compound	symmetry	system	theory	result
ThPt5Si	P4/mmm	(112) surface	r2SCAN	γ_surf 1.40 J/m^2
Pd3IrSb4	P-3m1	(10-10)-oriented surface	r2SCAN	workfunction 4.67 eV
InK3Sb2	P2_1/c	-	r2SCAN+rVV10	mass per unit volume 3.79 g/cm³; formation energy with respect to competing phases -17 meV per atom; cohesive energy per atom 2.41 eV atom⁻¹
CsGa3Zr3Te3	Immm	-	HSE06	calculated E_gap 0.00 eV
BeB2N2	P3m1	-	r2SCAN	net magnetic moment μ 0.00 μB per atom
Ga3Rh10Ti7	C2/m	-	r2SCAN	cell volume per atom 14.5 A^3/atom
LiAuIn2	Fm-3m	-	r2SCAN+rVV10	net magnetic moment μ 0.00 μB per atom
Al44MgThSi14	P4	-	r2SCAN	cell volume per atom 15.9 A^3/atom